ScPtGaGe (space group C2/m) by r²SCAN => CIE L* 78, CIE 1976 a* coordinate 0.00, CIELAB b* 1, C* value in CIELAB color space 1